Simulation summary

| Compound | Space group | System | Method | γ_surf [J m-2] |
|---|---|---|---|---|
| Ca₄Mg (001) surface | I4/m | 10.0 Å thin film | DFT (PBEsol) | 0.59 |
| Nb₂Au (100) surface | P4/nmm | 10.1 Å thin film | DFT (PBEsol) | 2.36 |